crystal	symmetry	method	V/N [Å3/atom]
Cu3 Rh3 S8	No. 166	r2SCAN meta-GGA	16.8